Crystal; Space group; System; Functional; Remark; Result
4H-SiC; P6_3mc, hexagonal; boron–magnesium complex (B_C–Mg_Si), hk configuration, Si(h) and C(k) sites, total magnetic moment 1 μ_B for q = 0 and 0 μ_B for q = -1; DD-r²SCAN; one charge is never the lowest (negative U); "(0/-1) CTL above the VBM 0.80 eV; (0/-1) CTL below the CBM 2.70 eV"
Eu-doped tetragonal (P42/nmc) HfO2 with Eu on 6.25% of cation sites and compensating vacancies on 1.56% of O sites; -; zero stress, one Hf30Eu2O63 special quasirandom structure (SQS); HSE06 on r²SCAN+rVV10 geometries; "not checked against measurements; the tetragonal cell is distorted, and is tetragonal only on average; 4f levels left out"; calculated band gap (counting any defect levels) 6.03 eV
hexagonal GaN; -; calcium–germanium complex (Ca_Ga–Ge_Ga), ground-state structure at each charge state q; HSE06; not checked against measurements; "ΔE_f (q = 0) at a hydrostatic volume change ΔV/V_0 = -1.5% 182 meV; ΔE_f (q = 0) at a hydrostatic volume change ΔV/V_0 = +1.5% -179 meV; ΔE_form (-2% biaxial strain, (001) plane, q = 0) 387 meV; ΔE_form (+2% biaxial strain, (001) plane, q = 0) -423 meV; formation enthalpy change of the defect in charge state 0 with uniaxial loading along [100] to -1% strain, preferred orientation 66 meV; formation enthalpy change of the defect in charge state 0 with uniaxial loading along [100] to +1% strain, preferred orientation -72 meV"
Rh-doped Cu Σ5 (310)[001] symmetric tilt grain boundary (fcc); -; A = 0.81 nm² per solute; PBEsol; the same calculation in r2SCAN missed its lab check; solute binding energy at the most stable site relative to a substitutional site in bulk Cu, negative if bound -0.26 eV
the reaction OH* → H* + O* on Si-terminated Mo3Si(110) precovered with 17.7 Si per nm²; -; 1.35 nm² cell; RPBE//rev-vdW-DF2; "the search may have missed a lower arrangement of the layer; the barrier may be too low, as DFT didn't follow the whole path"; "reaction barrier measured from the adsorbed reactant 0.92 eV; transition-state energy relative to that on the clean surface, both referenced to the gas phase -0.62 eV"
Si(110), with one H on each top Si atom, then modified (H replaced by F: 0.8 per nm²); -; recoil ejection of F from the surface, kick along the outward normal to the F atom, which has 1 F-Si bond to the surface and is outermost, 1.25 nm² cell at 0 K; r²SCAN; Bader's method divides the host's own bonds unreliably; mean partial charge from Bader analysis on the silicon attached to it before momentum transfer 0.87 e
Ge–Si bond oxidation in GeH(SiH3)(OH)-SiH3 (SiGe model cluster) by aqueous HO2⁻; -; 3 extra explicit H2O, [etchant] = 1 M, multistep oxidation pathway; ωB97M-V/SMD//B3LYP-D4; "this method missed its lab check; ωB97M-V's barriers for Ge and SiGe are far above those from measured etch rates"; "in vacuo electronic energy contribution to the free energy of activation at 25 °C 21.7 kJ/mol; continuum solvation contribution to the Gibbs energy of activation at 25 °C 10.4 kJ/mol; ZPE correction to the activation free energy at 25 °C -0.2 kJ/mol; thermal enthalpy correction to ΔG‡ (excluding ZPE) at 25 °C -3.3 kJ/mol; entropic barrier −TΔS‡ at 25 °C 8.9 kJ/mol"
adsorbate-free Rh (111) facet; -; "Cl atom (in Cl3Si; bonded to Si, and to Rh of the surface; one of 2 alike) of the adsorbed product of the step SiCl4 → SiCl3* + Cl*, areal coverage of 1.01 per square nanometer"; r²SCAN+rVV10; the product may have lower forms; "interatomic distance between bonded Cl and Si atoms 2.15 angstrom; Cl(adsorbate)-Rh(surface) bond distance 2.52 angstrom; height h above the top non-H atom of the adsorbate-free slab 2.6 angstrom"
SrTiO3 (amorphous); -; reaction Ti-O + NH3 → Ti-NH2 + H-O of one molecule with one Ti-O bond, at one 1.83 Å bond picked as typical, with the attacked Ti bonded to 5 O, and the leaving O to 2 Ti and 2 Sr at angles of 90°, 94° and 129° to the bond, at the transition state; r²SCAN+rVV10; "a learned potential made the glass; other bonds change too; the attacked bond doesn't fully break"; "magnitude of the imaginary frequency with all other glass atoms fixed 825 cm^-1; d(Ti–O) between the attacked and leaving atoms 2.13 angstrom; Ti–N distance (attacked atom to the molecule's N) 2.15 angstrom; separation between the incoming molecule's N and the transferred H 1.28 angstrom; leaving O–transferred H separation 1.20 angstrom"
B diffusion along the coincidence interface of Rh(111) with TiN(001); -; 16:11 supercell match, relative rotation 4.3°, with the strain (2.4% and -0.8%) applied to TiN; r²SCAN; "this method missed its lab check; an idealized interface"; "activation enthalpy of diffusion in the [-101] direction, including any defect formation enthalpy 2.01 eV; activation enthalpy of diffusion in the [1-21] direction, including any defect formation enthalpy 2.01 eV; minimum activation energy over directions, referenced to bulk diffusion -0.16 eV; effective boundary activation energy with segregation, Q_gb + E_seg, minus the bulk activation energy (lowest-Q direction) -1.21 eV"
reaction Al(CH3)3* → Al(CH3)2* + CH3* on Al/Sc-terminated Al3Sc(111) precovered with 2.5 (MeCp) per nm²; -; cell cross-section 2.03 nm^2; r²SCAN+rVV10//rev-vdW-DF2; "the same calculation in rev-vdW-DF2 missed its lab check on clean surfaces' barriers; the surface itself rearranges; the layer rearranges into a higher form than its reference, and a lower one may exist; may include a further rebuilding of the surface"; "reaction barrier measured from the adsorbed reactant 0.39 eV; reverse E_a relative to isolated adsorbed products 0.56 eV"
hydroxylated monoclinic HfO2(-111), with 2.3 terminal OH and 2.3 bridging OH per nm²; -; reaction O-H* + AlBr3 → O-AlBr2* + HBr (first ligand exchange), 1.31 nm² cell; rev-vdW-DF2//r²SCAN+rVV10; "not checked against measurements; other bonds change too"; reaction energy after byproduct desorption, relative to the separated reactants -1.78 eV
aqueous Cd(OH)(H2O)2-SeH + OH⁻ reaction (Cd–Se cleavage, CdSe cluster model); -; 3 additional explicit water molecules, 1 M etchant, hydrolysis; PBE0-D3(BJ)/SMD//B3LYP-D4; "this method missed its lab check; the metal has fewer neighbors than in many solids, so may react far more easily than its film; the metal may hold too few waters; ωB97M-V's barriers on metals are below measured ones"; "effective activation Gibbs energy at 25 °C (maximum rise above the lowest preceding minimum, reactants included) 62.1 kJ/mol; decadic logarithm of the Eyring–Polanyi rate per bond in s⁻¹ at 25 °C with etchant at 1 mol dm⁻³ 1.9"
gas-phase dissociative ionization e⁻ + Hf(NMe2)2(OEt) → Hf(NMe2)(OEt) + NMe2⁺ (rearranged) + 2 e⁻; -; -; ωB97M-V//ωB97X-D3(BJ); not checked against measurements; 0 K thermochemical limit for the reaction 9.38 eV
HfZrO4; Pc; Ta on Hf's site next to interstitial H, net spin 1 μB at charge +1 and 0 μB at charge 0, in a metastable form at charge +1; r²SCAN; "one charge is never the lowest (negative U); such values missed their lab check"; relaxation energy in charge state +1, from the equilibrium geometry of charge state 0 2.04 eV
O vacancy near the interface of SiO2 deposited on the polar faces of GaN; -; 1.2 Å into the amorphous SiO2 from interface 1, the Ga face, (0001), of GaN against SiO2, total charge +2, reaction: H in the O vacancy + H on a nearby anion → the vacancy + H2; r²SCAN + harmonic transition-state theory; "one path at one site in one model; an end point may not be fully relaxed; only H's modes are counted, with one too many at the saddle; no tunnelling; not checked against measurements"; "forward H/D kinetic isotope effect at 125 °C 1.6; forward H/D kinetic isotope effect at 400 °C 1.2; reverse-rate isotope ratio, H over D, at T = 125 °C 0.8; reverse-rate isotope ratio, H over D, at T = 400 °C 1.0"
gas-phase protonolysis Ir(acac)(CO)2 + PH3 → Ir(PH2)(CO)2 + Hacac; -; Hacac: acetylacetone (enol), acac: acetylacetonate; r²SCAN-D4//ωB97X-D3(BJ); "the same calculation in ωB97M-V missed its lab check on activation energies; the saddle lies below the separated products"; 298 K activation enthalpy for the singlet channel measured from the separated-reactant asymptote 49.5 kJ/mol
Ga-Zn-O in the amorphous phase (Ga:Zn at. ratio 1:2); -; Zn atom (bonded to 5 O at 1.95 to 2.26 Å), defect-free, melt-quenched sample 4; r²SCAN; "such values missed their lab check; a learned potential made the glass"; "electric quadrupole interaction constant C_Q(⁶⁷Zn) 21.8 MHz; EFG tensor asymmetry 0.13"
ligand-exchange pathway from Ti(CH3)Cl3 + AlCl3 to TiCl4 + Al(CH3)Cl2 in the gas phase; -; -; ωB97X-D3(BJ); -; "internuclear separation of the reacting Ti–C bond in the first reactant 2.01 angstrom; Mayer bond order of the first reactant's reacting titanium–carbon bond 1.20; q(Ti) (Hirshfeld, reactant 1) 0.45 e; Al–Cl bond length (reacting bond, second reactant) 2.07 angstrom; Mayer bond order in reactant 2 of the Al–Cl bond involved in the reaction 1.27; net atomic charge of Al in the second reactant from Hirshfeld analysis 0.54 e"
Ru(cyclo-CCHCHCHCH)(C2H5)(CO)2* → Ru(C2H5)(CO)2* + cyclo-CCHCHCHCH* on Ru(10-11); -; -; rev-vdW-DF2; "this method missed its lab check; a ligand is bound by another atom than usual; an adsorbate's ring lies on the surface, and has nearly left its metal"; reaction barrier measured from the adsorbed reactant 0.88 eV
amorphous In-Ga-Zn oxide (In:Ga:Zn = 1:4:1); -; "O atom (bonded to 3 Ga; to 3 Ga and 1 Zn without the defect; 1.65 Å from the defect) at interstitial H (charge -1; as a hydroxyl; nearest metals Ga at 2.3 Å, Ga at 2.5 Å, Ga at 2.5 Å, Ga at 2.6 Å and Ga at 2.7 Å)"; LAK on r²SCAN geometries; "such values missed their lab check; a learned potential made the glass; it may ionize in a larger cell; metals trap two of the electrons, and in HSE06 such forms are almost never as stable as charge +1"; C_Q (e²qQ/h) of ¹⁷O 3.72 MHz
the reaction Mo(CH3C(CH2)(CH3)N)((CH3)3CN)* → Mo((CH3)3CN)* + CH3C(CH2)(CH3)N* on Si-terminated Mo5Si3(110); -; -; optB88-vdW//rev-vdW-DF2; this method puts whole depositions too far uphill; reaction energy at infinite separation of the adsorbed species 0.46 eV
[Hf(H3SiO4)2(OH)3(H2O)]- (solvent: water); -; "octahedral, singlet, ligand bound by 2 O, protonated at O ×6; ligand, in any protonation state: silicate"; ωB97M-V/SMD//B3LYP-D4 with no outer waters; -; "lowest hafnium–ligand O Wiberg bond order 0.61; maximum Wiberg bond index between Hf and ligand O 0.70; minimum hafnium–hydroxide Wiberg bond index 0.63; Hf–OH Wiberg bond order (highest value) 0.76; WBI for the Hf–O_water bond 0.31"
single Cs atom on unsupported monolayer hexagonal BN with a one-ring, six-atom pore; -; at the first-order saddle point of the penetration path; r²SCAN+rVV10; -; "atom-to-midplane distance of the sheet 0.03 angstrom; net atomic charge of Cs from Bader analysis 0.82 e; Hirshfeld magnetic moment of Cs 0.12 Bohr magnetons; total spin magnetic moment 1 Bohr magnetons; nearest-neighbor Cs–N distance 2.87 angstrom; nearest-neighbor Cs–B distance 3.03 angstrom"